Calculated properties

crystal	theory	shortest nearest-neighbor distance across the interface [angstrom]	interface dipole [eV]
cubic YbHg(111)/zinc-blende AlSb(111)A stack, lattice match 3	r2SCAN+rVV10	2.91	-1.40
body-centered tetragonal In(101)/tetragonal LaOF(001) stack	r2SCAN+rVV10	2.41	-0.0815